Simulation summary

At the rMS-RPBEl level, the (101) face of tetragonal CsHS (I4/m) (film thickness 12.0 Å) (remark: doubtful: it includes the strain energy of another functional's geometry) shows a surface energy γ of 0.08 J m-2.
According to optPBE-vdW, the (001) face of tetragonal Zr₄TaN₄ (I4/m) (film thickness 9.2 Å) (remark: doubtful: it includes the strain energy of another functional's geometry) has a surface energy γ of 1.71 J m-2.
According to r2SCAN, the (010) face of monoclinic CoCrP₂ (P2₁/m) (film thickness 7.7 Å) (remark: doubtful: it includes the strain energy of another functional's geometry) has a surface energy γ of 1.83 J m-2.
According to r²SCAN+rVV10, the (001) face of orthorhombic Y₃AlSe₂ (Immm) (film thickness 6.3 Å) (remark: doubtful: it includes the strain energy of another functional's geometry) has a surface energy γ of 1.25 J m-2.
At the PET-MAD-S 1.6 (machine-learned potential) level, the (100) face of tetragonal BaAgSeF (P4/nmm) (film thickness 8.6 Å) shows a surface energy γ of 0.65 J m-2.
According to r²SCAN+SOC, the (001) face of monoclinic Nb₁₀Mo (C2/m) (film thickness 12.3 Å) (remark: doubtful: it includes the strain energy of another functional's geometry) has a surface energy γ of 2.52 J m-2.
According to r²SCAN+SOC, the (110) face of tetragonal Ta₂WCu (P4/mmm) (film thickness 9.2 Å) has a surface energy γ of 2.66 J m-2.
At the SG4 level, the (111) face of cubic La₆NiSn₂ (Fm3̄m) (film thickness 11.7 Å) (remark: doubtful: it includes the strain energy of another functional's geometry) shows a surface energy γ of 0.75 J m-2.
At the HSE06 level, the (110) face of tetragonal GeP (film thickness 5.0 Å) (remark: doubtful: it includes the strain energy of another functional's geometry) shows a surface energy γ of 0.47 J m-2.
According to PBEsol, the (101̄0) face of rhombohedral MgHfAs₂ (R3̄m) (film thickness 5.5 Å) has a surface energy γ of 1.14 J m-2.
At the PBEsol level, the (100) face of tetragonal Li₂MgTiO₄ (I4̄m2) (film thickness 10.1 Å) shows a surface energy γ of 0.79 J m-2.
According to MACE-MPA-0 (machine-learned potential), the (110) face of triclinic CaNbO₄ (P1̄) (film thickness 3.7 Å) has a surface energy γ of 0.53 J m-2.
According to LDA, the (100) surface of Y5AsSb4 (I4/mmm) (8.6 Å film) (remark: doubtful: it includes the strain energy of another functional's geometry) has a surface energy γ of 1.26 J m-2.
According to PBEsol, the (100) face of orthorhombic AuSnBi₂ (Pmmn) (film thickness 3.9 Å) has a surface energy γ of 0.46 J m-2.
At the PBEsol level, the (100) face of tetragonal SrCa₂Zn₂ (I4/mmm) (film thickness 9.8 Å) shows a surface energy γ of 0.52 J m-2.
At the r2SCAN level, the (101̄0) face of hexagonal CaZnGe (P6̄2m) (film thickness 6.0 Å) shows a surface energy γ of 1.19 J m-2.
According to vdW-DF2, the (010) face of triclinic Au₃GeSb (P1̄) (film thickness 12.4 Å) (remark: doubtful: it includes the strain energy of another functional's geometry) has a surface energy γ of 0.22 J m-2.
According to rVV10, the (100) surface of UAsS (P4/nmm) (9.5 Å film) (remark: doubtful: the cell isn't fully relaxed) has a surface energy γ of 1.25 J m-2.
At the PET-OMAD-S (machine-learned potential) level, the (100) face of tetragonal Mg₂ZnN₂ (I4/mmm) (film thickness 6.3 Å) shows a surface energy γ of 1.54 J m-2.
At the MACE-MPA-0 (machine-learned potential) level, the (110) face of monoclinic Ti₃Al₇ (C2/m) (film thickness 15.0 Å) shows a surface energy γ of 1.69 J m-2.
According to HSE06, the (112̄0) face of rhombohedral Ba₂PtSi (R3m) (film thickness 6.5 Å) (remark: doubtful: it includes the strain energy of another functional's geometry) has a surface energy γ of 0.53 J m-2.
According to HSE06, the (112̄0) face of rhombohedral Ta₂AlC (R3m) (film thickness 6.1 Å) (remark: doubtful: it includes the strain energy of another functional's geometry) has a surface energy γ of 3.01 J m-2.
According to rev-vdW-DF2, the (101) surface of Nb4Sn3 (I4/mmm) (7.0 Å film) (remark: doubtful: it includes the strain energy of another functional's geometry) has a surface energy γ of 1.73 J m-2.
At the HSEsol level, the (010) face of monoclinic Sc₆SiSe₃S₂ (C2/m) (film thickness 11.2 Å) (remark: doubtful: it includes the strain energy of another functional's geometry) shows a surface energy γ of 1.10 J m-2.